Computed values

1. Al5P3As2 (I-4m2), -2.25% biaxial strain in the (110) plane, other dimensions held: r2SCAN avg. NN distance r$_{NN}$ 2.365 Å, shortest Al–X distance (X in the first shell) 2.348 Å, first-shell Al bond distance (max.) 2.403 Å
2. MgCo$_{6}$P$_{4}$ (P$\bar{6}$m2, no. 187), on the lattice of MgRh6P4: PBEsol avg. NN distance r$_{NN}$ 2.428 Å, mean first-shell distance at the Co site 2.405 Å
3. Mn$_{5}$CdSe (P4/mmm, no. 123), +1.6% biaxial strain in the (001) plane, other dimensions held: PBEsol avg. NN distance r$_{NN}$ 2.532 Å, shortest Cd–X distance (X in the first shell) 2.718 Å, first-shell Cd bond distance (max.) 2.745 Å
4. MnPtTe$_{2}$ (P$\bar{3}$m1, no. 164), +1.5% uniaxial strain along [11-20], other dimensions held: PBE avg. NN distance r$_{NN}$ 2.801 Å, shortest Mn–X distance (X in the first shell) 2.776 Å, first-shell Mn bond distance (max.) 2.850 Å
5. Zr2CN (Pmmm), on the lattice of Nb2CN: PBE avg. NN distance r$_{NN}$ 2.208 Å, mean bond length between the Zr site and its 6 nearest neighbours 2.228 Å
6. TeSeO6 (Pmma), on the lattice of WSeO6: PBE avg. NN distance r$_{NN}$ 1.794 Å, mean bond length between the Te site and its 5 nearest neighbours 1.924 Å
7. HfZrTi2NbN5 (Imm2), +2% uniaxial strain along [010], other dimensions held: r2SCAN avg. NN distance r$_{NN}$ 2.181 Å, shortest Hf–X distance (X in the first shell) 2.172 Å, first-shell Hf bond distance (max.) 2.256 Å
8. tungsten, +1.5% biaxial strain in the (110) plane, other dimensions held: PBE avg. NN distance r$_{NN}$ 2.770 Å, shortest W–X distance (X in the first shell) 2.770 Å, first-shell W bond distance (max.) 2.798 Å
9. Sc$_{2}$GaAlO$_{6}$ (Cm, no. 8), -1.5% uniaxial strain along [100], other dimensions held: PBEsol avg. NN distance r$_{NN}$ 1.906 Å, shortest O–X distance (X in the first shell) 1.779 Å, first-shell O bond distance (max.) 2.238 Å
10. Sr3HfRuO7 (I4mm), +1.6% biaxial strain in the (001) plane, other dimensions held: PBE avg. NN distance r$_{NN}$ 2.176 Å, shortest Sr–X distance (X in the first shell) 2.446 Å, first-shell Sr bond distance (max.) 2.965 Å
11. Pb3SnRu2O9 (P4/mmm), +1.5% biaxial strain in the (110) plane, other dimensions held: PBEsol avg. NN distance r$_{NN}$ 2.153 Å, shortest Ru–X distance (X in the first shell) 1.954 Å, first-shell Ru bond distance (max.) 2.008 Å
12. Cr$_{3}$Se$_{4}$ (C2/m, no. 12), on the lattice of Cr3Te4: PBE avg. NN distance r$_{NN}$ 2.645 Å, mean first-shell distance at the Se site 2.744 Å
13. tin(II) selenide (Fm$\bar{3}$m, no. 225), on the lattice of GeSe: PBEsol avg. NN distance r$_{NN}$ 2.779 Å, mean bond length between the Sn site and its 6 nearest neighbours 2.779 Å
14. InAl$_{7}$N$_{8}$ (Pm, no. 6), on the lattice of GaAl7N8: PBE avg. NN distance r$_{NN}$ 1.886 Å, mean bond length between the In site and its 4 nearest neighbours 2.081 Å
15. L12 TiPt$_{3}$ (Pm$\bar{3}$m, no. 221), +2.4% biaxial strain in the (001) plane, other dimensions held: r2SCAN avg. NN distance r$_{NN}$ 2.809 Å, shortest Ti–X distance (X in the first shell) 2.809 Å, first-shell Ti bond distance (max.) 2.842 Å
16. Ru$_{3}$NiGeSi$_{3}$ (Pm, no. 6), on the lattice of Pt3NiGeSi3: r2SCAN avg. NN distance r$_{NN}$ 2.429 Å, mean bond length between the Ru site and its 10 nearest neighbours 2.655 Å
17. Cs2SnI6 (Fm-3m), +2% uniaxial strain along [001], other dimensions held: r2SCAN avg. NN distance r$_{NN}$ 3.177 Å, shortest I–X distance (X in the first shell) 2.885 Å, first-shell I bond distance (max.) 2.896 Å
18. AlBP2, sheet: PBEsol avg. NN distance r$_{NN}$ 1.963 Å, out-of-plane distance between the outermost atoms 0.000 Å, lattice parameter a 3.478 Å, unit-cell parameter b 6.321 Å, mean first-shell distance at the P site 1.910 Å
19. BaSrZr2O6 (Amm2), +3% biaxial strain in the (100) plane, other dimensions held: PBEsol avg. NN distance r$_{NN}$ 2.200 Å, shortest O–X distance (X in the first shell) 2.070 Å, first-shell O bond distance (max.) 2.222 Å
20. NbWSi$_{4}$ (Amm2, no. 38), +2.25% biaxial strain in the (010) plane, other dimensions held: PBE avg. NN distance r$_{NN}$ 2.662 Å, shortest Nb–X distance (X in the first shell) 2.726 Å, first-shell Nb bond distance (max.) 2.807 Å
21. Mo$_{3}$SnS$_{8}$ (Pmm2, no. 25), +2.4% biaxial strain in the (010) plane, other dimensions held: PBE+D3(BJ) avg. NN distance r$_{NN}$ 2.441 Å, shortest Mo–X distance (X in the first shell) 2.408 Å, first-shell Mo bond distance (max.) 2.476 Å
22. BaCa$_{3}$O$_{4}$ (C2/m, no. 12), on the lattice of SrCa3O4: PBEsol avg. NN distance r$_{NN}$ 2.334 Å, mean bond length between the Ba site and its 6 nearest neighbours 2.585 Å
23. Hg$_{8}$STe$_{7}$ (Pmmm, no. 47), on the lattice of Sn8STe7: PBEsol avg. NN distance r$_{NN}$ 2.954 Å, mean bond length between the Hg site and its 6 nearest neighbours 3.112 Å
24. NaKCoF$_{4}$ (I4mm, no. 107), on the lattice of NaKMnF4: PBEsol avg. NN distance r$_{NN}$ 2.161 Å, mean bond length between the Co site and its 6 nearest neighbours 2.052 Å